Computed values

monoclinic Hf2ZrSe3Te3 in Cm, monoclinic, two-dimensional (2D) nanosheet, 1 ML by PBE+D3(BJ) → energy of formation -0.96 eV/atom
trigonal Hf3CN2 in P-3m1, trigonal, P at the C position, sublattice concentration 1/4 by MACE-MPA-0 (machine-learned potential) → substitution energy 1.26 eV